DFT results

Within HSE06 hybrid DFT, C substituting for O complexed with Si substituting for Zr (CO–SiZr) in monoclinic zirconium(IV) oxide (charge +3, spin 1/2, on the O site with 3 Zr at a mean 2.09 Å, about C1 symmetry, nucleus: Zr with 7 O at 2.03 to 2.35 Å, 3.37 Å from the atom with the most spin) is found to have a CQ(⁹¹Zr) of -35.7 MHz, an asymmetry parameter η of 0.62, a site spin magnetisation (Voronoi-cell integration) of 0.010 electrons, a s-projected spin magnetization within the atom's PAW sphere of 0.002 electrons and an atomic d spin population ρd (PAW sphere) of 0.006 electrons.